Calculated properties

When hole carriers in Ba<sub>3</sub>SSe<sub>2</sub> (space group Immm) is calculated with HSE06 + spin-orbit coupling, the Seebeck coefficient α for a doping density of 1e+18/cm³ at 600 K is 674 uV/K, the Seebeck coefficient α for a doping density of 1e+19/cm³ at 600 K is 477 uV/K, the Seebeck coefficient α for a doping density of 1e+20/cm³ at 600 K is 287 uV/K and the Seebeck coefficient α for a doping density of 1e+21/cm³ at 600 K is 130 uV/K.
We ran HSE06 + spin-orbit coupling on hole carriers in NZP-type O<sub>24</sub>P<sub>6</sub>SrTi<sub>4</sub> (remark: The holes are so heavy that they may hop rather than move in bands, which the calculation assumes) and found that its Seebeck coefficient α for a doping density of 1e+18/cm³ at 600 K is 810 uV/K, its Seebeck coefficient α for a doping density of 1e+19/cm³ at 600 K is 612 uV/K, its Seebeck coefficient α for a doping density of 1e+20/cm³ at 600 K is 413 uV/K and its Seebeck coefficient α for a doping density of 1e+21/cm³ at 600 K is 211 uV/K.
We ran HSE06 on electron carriers in P<sub>5</sub>Pr (space group P2<sub>1</sub>/m) and found that its Seebeck coefficient α for a doping density of 1e+18/cm³ at 600 K is -450 uV/K, its Seebeck coefficient α for a doping density of 1e+19/cm³ at 600 K is -299 uV/K and its Seebeck coefficient α for a doping density of 1e+20/cm³ at 600 K is -126 uV/K.
We ran r²SCAN + spin-orbit coupling on hole carriers in Cu<sub>2</sub>Nd<sub>4</sub>O<sub>7</sub> (space group C2/m) and found that its Seebeck coefficient α for a doping density of 1e+18/cm³ at 600 K is 744 uV/K, its Seebeck coefficient α for a doping density of 1e+19/cm³ at 600 K is 546 uV/K, its Seebeck coefficient α for a doping density of 1e+20/cm³ at 600 K is 347 uV/K and its Seebeck coefficient α for a doping density of 1e+21/cm³ at 600 K is 151 uV/K.
We ran r²SCAN + spin-orbit coupling on hole carriers in O<sub>5</sub>SiSrZr (space group C2/c) and found that its Seebeck coefficient α for a doping density of 1e+18/cm³ at 600 K is 772 uV/K, its Seebeck coefficient α for a doping density of 1e+19/cm³ at 600 K is 574 uV/K, its Seebeck coefficient α for a doping density of 1e+20/cm³ at 600 K is 376 uV/K and its Seebeck coefficient α for a doping density of 1e+21/cm³ at 600 K is 177 uV/K.
We ran HSE06 + spin-orbit coupling on electron carriers in O<sub>4</sub>SnZr (space group I-4m2) and found that its Seebeck coefficient α for a doping density of 1e+18/cm³ at 600 K is -491 uV/K, its Seebeck coefficient α for a doping density of 1e+19/cm³ at 600 K is -296 uV/K and its Seebeck coefficient α for a doping density of 1e+20/cm³ at 600 K is -123 uV/K.
We ran r²SCAN + spin-orbit coupling on electron carriers in CCuNS (space group P6<sub>3</sub>mc) and found that its Seebeck coefficient α for a doping density of 1e+18/cm³ at 600 K is -721 uV/K, its Seebeck coefficient α for a doping density of 1e+19/cm³ at 600 K is -523 uV/K, its Seebeck coefficient α for a doping density of 1e+20/cm³ at 600 K is -326 uV/K and its Seebeck coefficient α for a doping density of 1e+21/cm³ at 600 K is -141 uV/K.
We ran HSE06 + spin-orbit coupling on electrons in Lu6WO12 (space group R-3) (remark: The electrons are so heavy that they may hop rather than move in bands, which the calculation assumes) and found that its Seebeck coefficient α for a doping density of 1e+18/cm³ at 600 K is -768 uV/K, its Seebeck coefficient α for a doping density of 1e+19/cm³ at 600 K is -570 uV/K, its Seebeck coefficient α for a doping density of 1e+20/cm³ at 600 K is -371 uV/K and its Seebeck coefficient α for a doping density of 1e+21/cm³ at 600 K is -166 uV/K.
We ran r²SCAN + spin-orbit coupling on holes in La2Ti2SiO9 (space group C2/m) and found that its Seebeck coefficient α for a doping density of 1e+18/cm³ at 600 K is 771 uV/K, its Seebeck coefficient α for a doping density of 1e+19/cm³ at 600 K is 573 uV/K, its Seebeck coefficient α for a doping density of 1e+20/cm³ at 600 K is 375 uV/K and its Seebeck coefficient α for a doping density of 1e+21/cm³ at 600 K is 183 uV/K.
When electron carriers in AgNa<sub>3</sub>S<sub>2</sub> (space group Ibam) is calculated with HSE06 + spin-orbit coupling, the Seebeck coefficient α for a doping density of 1e+18/cm³ at 600 K is -464 uV/K, the Seebeck coefficient α for a doping density of 1e+19/cm³ at 600 K is -270 uV/K and the Seebeck coefficient α for a doping density of 1e+20/cm³ at 600 K is -105 uV/K.
We ran r²SCAN + spin-orbit coupling on hole carriers in Mg<sub>5</sub>Pd<sub>10</sub>Si<sub>16</sub> (space group F-43m) (remark: The undoped crystal's own electrons and holes change the coefficient by 10 μV/K or more up to 10²¹ per cm³ at 300 K, up to 10²¹ at 600 K and up to 10²¹ at 900 K, and the second set's often at heavier doping and lower temperature too. Those values, of which some even have their sign reversed, hang on the overlap, and on giving electrons and holes the same relaxation time. HSE06 gives these bands no gap) and found that its Seebeck coefficient α for a doping density of 1e+18/cm³ at 600 K is -51 uV/K, its Seebeck coefficient α for a doping density of 1e+19/cm³ at 600 K is -51 uV/K, its Seebeck coefficient α for a doping density of 1e+20/cm³ at 600 K is -48 uV/K and its Seebeck coefficient α for a doping density of 1e+21/cm³ at 600 K is 2 uV/K.
When electron carriers in Na<sub>2</sub>O<sub>4</sub>S (space group Cmcm) is calculated with r²SCAN + spin-orbit coupling, the Seebeck coefficient α for a doping density of 1e+18/cm³ at 600 K is -500 uV/K, the Seebeck coefficient α for a doping density of 1e+19/cm³ at 600 K is -305 uV/K and the Seebeck coefficient α for a doping density of 1e+20/cm³ at 600 K is -129 uV/K.
When holes in MgSn(SO4)2 (space group C2/m) is calculated with HSE06 + spin-orbit coupling, the Seebeck coefficient α for a doping density of 1e+18/cm³ at 600 K is 738 uV/K, the Seebeck coefficient α for a doping density of 1e+19/cm³ at 600 K is 540 uV/K, the Seebeck coefficient α for a doping density of 1e+20/cm³ at 600 K is 342 uV/K and the Seebeck coefficient α for a doping density of 1e+21/cm³ at 600 K is 151 uV/K.
When hole carriers in Br<sub>2</sub>NbSe<sub>2</sub> (space group P-1) is calculated with r²SCAN + spin-orbit coupling (remark: The undoped crystal's own electrons and holes change the coefficient by 10 μV/K or more up to 10¹⁸ per cm³ at 900 K, and the second set's often at heavier doping and lower temperature too. Those values hang on the gap, and on giving electrons and holes the same relaxation time. r2SCAN usually makes a gap too narrow. HSE06 gives these bands a gap of 1.84 eV), the Seebeck coefficient α for a doping density of 1e+18/cm³ at 600 K is 713 uV/K, the Seebeck coefficient α for a doping density of 1e+19/cm³ at 600 K is 515 uV/K, the Seebeck coefficient α for a doping density of 1e+20/cm³ at 600 K is 317 uV/K and the Seebeck coefficient α for a doping density of 1e+21/cm³ at 600 K is 123 uV/K.
We ran HSE06 + spin-orbit coupling on electron carriers in CaH<sub>4</sub>O<sub>8</sub>P<sub>2</sub> (space group P-1) and found that its Seebeck coefficient α for a doping density of 1e+18/cm³ at 600 K is -496 uV/K, its Seebeck coefficient α for a doping density of 1e+19/cm³ at 600 K is -300 uV/K and its Seebeck coefficient α for a doping density of 1e+20/cm³ at 600 K is -126 uV/K.
We ran r²SCAN + spin-orbit coupling on holes in Bi3AsSe3 (space group P21/m) (remark: The undoped crystal's own electrons and holes change the coefficient by 10 μV/K or more up to 10¹⁹ per cm³ at 300 K, up to 10²⁰ at 600 K and up to 10²⁰ at 900 K, and the second set's often at heavier doping and lower temperature too. Those values, of which some even have their sign reversed, hang on the gap, and on giving electrons and holes the same relaxation time. r2SCAN usually makes a gap too narrow. HSE06 gives these bands a gap of 0.04 eV) and found that its Seebeck coefficient α for a doping density of 1e+18/cm³ at 600 K is -30 uV/K, its Seebeck coefficient α for a doping density of 1e+19/cm³ at 600 K is 27 uV/K, its Seebeck coefficient α for a doping density of 1e+20/cm³ at 600 K is 146 uV/K and its Seebeck coefficient α for a doping density of 1e+21/cm³ at 600 K is 86 uV/K.